* amorphous multicomponent oxide with In, Ga and Zn cations in a mole ratio of 3:1:1, O atom (neighbours Ga at 1.88 Å (which has 4 O), In at 2.13 Å (5 O), In at 2.20 Å (5 O), In at 2.59 Å (4 O); 2.74 Å from the defect) at an O vacancy (charge 0; the missing O was bonded to 2 In and 1 Zn; nearest metals In at 2.0 Å, Zn at 2.1 Å, In at 2.6 Å, In at 2.7 Å and Ga at 3.4 Å), 1 eV broadening, energies calibrated against the measured ZnO peak: r²SCAN with a full core hole (remark: such values missed their lab check; a learned potential made the glass; it may ionize in a larger cell) onset energy of the oxygen K-edge NEXAFS spectrum at the 0.25 Mb level 531.66 eV, spectral centroid Ec of the oxygen K-edge absorption in the range 528 to 548 eV 538.03 eV, oxygen K-edge absorption peak energy (1st of 2 peaks) 534.5 eV, photon energy of O K-edge absorption peak 2 of 2 538.2 eV
* Br-covered Ag(100) at a coverage of 12.0 Br atoms/nm², starting from the clean surface, lateral cell area of 1.33 nm²: r²SCAN+rVV10 (remark: a rebuilt layer, which a real surface needn't reach) number of severed backbonds in the slab cell 57
* TaF5 + SiH2Cl2 → Ta(SiHCl2)F4 + HF (silylation, gas phase): ωB97M-V//ωB97X-D3(BJ) (remark: not checked against measurements) reaction enthalpy ΔHr (298 K) 180.0 kJ/mol, ΔrG(100 °C, 1 bar) 179.9 kJ/mol, ΔrG(200 °C, 1 bar) 180.6 kJ/mol, ΔrG(300 °C, 1 bar) 181.3 kJ/mol, ΔrG(400 °C, 1 bar) 182.0 kJ/mol
* hybrid organosilica glass (SiCOH) with CH2 substituted for one in four bridging oxygens (simulation cell Si32C16O48H32), one Cl2 molecule: r²SCAN on r²SCAN+rVV10 geometries (remark: not checked against measurements; the glass is a bond-switching model; for the intact gas, which may also react with the glass) median over 5 cells of the minimum solution energy (relative to the free gas, negative if bound) -0.20 eV
* pristine (111) face of Cu2O, ordered monolayer of the thiol C12H10S (R-SH → RS* + H*, R = biphenyl-4-yl, H* on a surface anion), coverage 4.84 molecules nm⁻², 3 per surface cell: r²SCAN+rVV10 on rev-vdW-DF2 geometries (remark: not checked against measurements; a non-stoichiometric surface may be more stable; the molecules pull a cation off the surface, and may etch it) per-molecule reaction energy ΔEr (from the uncoated surface and gaseous reactant, ΔEr < 0 favorable) -2.34 eV
* amorphous multicomponent oxide with In, Ga and Zn cations in a mole ratio of 10:1:1, H atom (neighbours In at 1.80 Å (which has 4 O), In at 2.12 Å (5 O); nearest O at 2.27 and 2.66 Å) at an O vacancy holding one H (charge -1; as H on metal; the missing O was bonded to 4 In; nearest metals In at 1.7 Å, In at 1.9 Å, In at 2.2 Å, In at 3.1 Å and In at 3.7 Å): LAK on r²SCAN geometries (remark: such values missed their lab check, which had only other elements; a learned potential made the glass; it may ionize in a larger cell; metals trap two of the electrons, and in HSE06 such forms are almost never as stable as charge +1) ²H C_Q 0.067 MHz, quadrupolar asymmetry 0.10
* non-crystalline In-Zn oxide of metal composition In:Zn = 2:1, In atom (bonded to 4 O and 1 H; to 5 O without the defect; 1.86 Å from the defect) at an O vacancy holding two H (charge +2; as one H on metal and a hydroxyl; the missing O was bonded to 2 In and 2 Zn; nearest metals In at 2.0 Å, Zn at 2.1 Å, In at 2.7 Å, Zn at 3.3 Å and Zn at 3.4 Å): DFT-r2SCAN (remark: not checked against measurements; a learned potential made the glass; without the cell's charged background, about 0.2 eV higher per unit of positive charge; with the core hole its sign may differ) initial-state ΔBE(In 1s) vs. the In mean in the defect-free film 0.39 eV, In 1s binding energy shift in the initial-state approximation, relative to the same atom without the defect 0.21 eV
* reaction H2* → 2 H* on Al-terminated θ-CuAl2(001) precovered with 15.7 Al per nm², simulation cell of 1.46 nm² in the surface plane: optB88-vdW//rev-vdW-DF2 (remark: not checked against measurements; a stray imaginary mode, so a lower structure may lie near) ΔEr (each adsorbed species calculated separately) -0.17 eV
* C2H5(a) → CH3CH(a) + H(a) on the W(110) facet: RPBE//rev-vdW-DF2 (remark: not checked against measurements) ΔEr (each adsorbed species calculated separately) -0.44 eV
* hydroxylated (101) surface of α-cristobalite SiO2, 4.9 OH nm⁻², all single silanols, reaction O-SiH(NMe2)2* + OH → O-Si(NMe2)2(OH)* + H (ligand's substitution by a radical; following O-H* + SiH(NMe2)3 → O-SiH(NMe2)2* + HNMe2; the grafted Si is bonded to one O of the surface), 1.63 nm² slab cell: r²SCAN+rVV10 (remark: not checked against measurements; a higher saddle may lie on the way; depends on whether the radical takes a hydrogen bond) ΔE‡ measured from the infinitely separated reactants -1.76 eV, barrier for the back reaction of the adsorbed products 0.04 eV, overall reaction barrier, maximum energy rise from any state to a subsequent state, including product desorption 0.19 eV
* reaction cyclo[CH2CHCHCHCHCH]* → C6H6* + H* on Si-terminated tetragonal MoSi2(112): RPBE//rev-vdW-DF2 activation energy from the adsorbed reactant 0.56 eV
* chlorinated α-Al2O3(0001), with 5.1 terminal Cl and 5.1 bridging OH per nm², surface O atom (bonded to H and 3 Al; 2.6 Å below the surface's top heavy atom; one of 7 alike): HSE06 ΔSCF on r²SCAN+rVV10 geometries (remark: its lab check passed, but had no case like this) oxygen 1s ionisation energy referred to the vacuum level and calibrated against one measured line 540.55 eV, ΔBE(O 1s) vs. the substrate peak 2.47 eV
* the Rh adatom on fcc Rh(210), ideal cut: RPBE (remark: not checked against measurements; this ideal face wouldn't be stable in equilibrium) formation energy E_f, bulk reference -0.08 eV
* LuPt2B (P6222, no. 180), DFT-r2SCAN optimised crystal structure: r²SCAN+SOC + Boltzmann transport with a constant relaxation time (remark: the same calculation in r2SCAN missed its lab check on Hall coefficients for a constant mean free path; the mean Hall coefficient's sign depends on the scattering that is assumed) ordinary low-field Hall coefficient RH for B ∥ a at 295 K (negative for electrons) -18.8 ×10⁻¹⁰ m³/C, ordinary Hall resistivity per unit field ρH/B at 295 K for weak B along c (negative for electron-like conduction) 32.1 ×10⁻¹⁰ m³/C, ordinary Hall effect (OHE) coefficient averaged over orientations at 295 K (weak field, negative for electrons) -1.84 ×10⁻¹⁰ m³/C
* F2 adsorbed on bare InP(110), coverage 0.68 per nm², reacted: split into F (on P) and F (on In), 1 F-F bond opened: r²SCAN+rVV10 (remark: this method missed its lab check) reactive adsorption energy E_ads vs. gas-phase adsorbate (more negative = stronger binding) -6.24 eV
* the reaction NbCp(CO)4* → NbCp(CO)3* + CO* on Si-terminated NbSi2(10-12): RPBE//rev-vdW-DF2 (remark: the reactant is unbound in this method, so this means little) activation energy from the adsorbed reactant 0.34 eV